Calculations on WB4 [Immm] with DFT (PBEsol) yield a formation energy of -0.16 eV per atom.

With DFT (PBEsol), we obtain for Sc4Co3Ga [P4/mmm] a magnetic moment of 0.09 μB per atom.

Calculations on ordered Si0.5Ge0.5S2 [P-3m1, no. 164] (superlattice with a 1 + 1 repeat) with DFT-LDA yield a formation energy of -0.55 eV per atom.

Calculations on YZn2Ga2 [P4/nmm, no. 129] with TASK yield a density of states within about 0.4 eV of the Fermi level of 0.214 states/eV per atom.

Calculations on HfTiWAl2Ga [P2/m] (2 + 2 superlattice) with PET-OMat-S (machine-learned potential) yield a formation energy of -0.29 eV per atom.

With DFT-LDA, we obtain for Nb2S3 [P2_1/m, no. 11] (remark: doubtful: the cell's symmetry or starting geometry may have kept it from a lower structure) a density of states within about 0.4 eV of the Fermi level of 0.496 states/eV per atom.

With HSE06 hybrid DFT, we obtain for Sr2Ca4SeTe5 [C2/m] a theoretical band gap of 2.38 eV.

Calculations on W4RuRhAg2 [Pmma, no. 51] (superlattice with a 2 + 2 repeat) with rVV10 (remark: doubtful: it includes the strain energy of another functional's geometry) yield a formation energy of 0.43 eV per atom.

Calculations on zinc-blende cadmium selenide with HSE06 hybrid DFT yield a theoretical band gap of 1.51 eV. In experiments on it, the band gap is 1.7 eV (zincblende, 300 K).

Calculations on lead(IV) sulfide [Pnnm, no. 58] with GW (G₀W₀@HSE06) yield a median energy of the optical transitions of 5.008 eV.

With DFT (PBEsol), we obtain for Pd3Pt3Cu4 [P2/m, no. 10] (superlattice with a 1 + 1 repeat) an elastic Debye temperature of 324.7 K.

With rSCAN, we obtain for ScZrP2 [R-3m] a theoretical band gap of 0.00 eV.

Calculations on 2H delafossite copper gallium oxide with r2SCAN meta-GGA yield an electron effective mass of 0.49 electron masses.

With optB88-vdW, we obtain for magnesium zirconate [R3c, no. 161] (remark: doubtful) a hole mass (harmonic mean over directions) of 2.931 m_e.

Calculations on TaCoMo [Imma, no. 74] (superlattice with a 1 + 1 repeat) with PET-OMat-S (machine-learned potential) yield a formation energy of -0.07 eV per atom.

Calculations on IrAl2 [Fm-3m] with HSE06 hybrid DFT yield a density of states within about 0.4 eV of the Fermi level of 0.355 states/eV per atom.

Calculations on CoInSn [P4/mbm, no. 127] (superlattice with a 1 + 1 repeat) with DFT (PBEsol) yield a formation energy of -0.09 eV per atom.

Calculations on TaSeS [R3m, no. 160] (superlattice with a 2 + 2 repeat) with SCAN+rVV10 yield a density of states within about 0.4 eV of the Fermi level of 0.620 states/eV per atom.

Calculations on Hf2TaNbMn4 [P4/mmm] (1 + 1 superlattice) with r2SCAN meta-GGA yield a volume of 14.8 Å³ per atom.

Calculations on Ti2Co3Ir3 [R-3m] (2 + 2 superlattice) with DFT (PBEsol) yield a volume of 12.8 Å³ per atom.

With r²SCAN+D3(BJ), we obtain for ZrTaNbMoS8 [Pm, no. 6] (superlattice with a 2 + 2 repeat) a volume of 19.8 Å³ per atom.

With HSE06 hybrid DFT, we obtain for AlGaTeSSe [Pc] (2 + 2 superlattice) a mean distance from Al to its 4 nearest neighbours of 2.443 Å and a mean distance from Ga to its 4 nearest neighbours of 2.462 Å.

With DFT-LDA, we obtain for an ultrathin sheet of Ni2AsSe2 a work function of 5.36 eV.

With DFT-LDA, we obtain for 2H delafossite YCuO2 (remark: doubtful: it includes the strain energy of another functional's geometry) a formation energy of -2.63 eV per atom.

Calculations on LaYAs2Te2 [Pmc2_1, no. 26] (superlattice with a 1 + 1 repeat) with DFT (PBEsol) yield a formation energy of -1.23 eV per atom.

Calculations on CsZnAs [P63/mmc] with DFT (PBEsol) yield an elastic constant C33 of 52.50 GPa, an elastic constant C44 of 14.69 GPa, a Poisson's ratio (Hill average) of 0.226, a longitudinal speed of sound in a polycrystal of 3.530 km/s, a transverse speed of sound in a polycrystal of 2.101 km/s and an elastic Debye temperature of 223.2 K.

With DFT (PBEsol), we obtain for LaAg2In2 [I4/mmm] a formation energy of -0.31 eV per atom.

Calculations on CoPt2 [I4/mmm] with r2SCAN meta-GGA yield a volume of 14.0 Å³ per atom.

Calculations on HfVS4 [P-3m1, no. 164] with rVV10 yield a density of 4.853 g/cm³, a mean distance to the nearest neighbour of 2.485 Å, a lattice constant a of 3.510 Å, a lattice constant c of 11.47 Å and a mean distance from S to its 3 nearest neighbours of 2.485 Å.

Calculations on BaSrCaIn2Sb4 [P2_1/m, no. 11] (superlattice with a 2 + 2 repeat) with rMS-RPBEl (remark: doubtful: it includes the strain energy of another functional's geometry) yield a formation energy of -0.70 eV per atom.

Calculations on MoTeSeF [P2/m] (1 + 1 superlattice) with PET-MAD-S 1.6 (machine-learned potential) yield a shear modulus (Hill average) of 33.98 GPa, a Young's modulus (Hill average) of 90.62 GPa, a Poisson's ratio (Hill average) of 0.334, a longitudinal speed of sound in a polycrystal of 4.311 km/s, a transverse speed of sound in a polycrystal of 2.154 km/s and an elastic Debye temperature of 273.4 K.

Calculations on TaNbV2Cr2 [P-4m2, no. 115] (superlattice with a 2 + 2 repeat) with SevenNet-l3i5 (machine-learned potential) yield a formation energy of -0.14 eV per atom.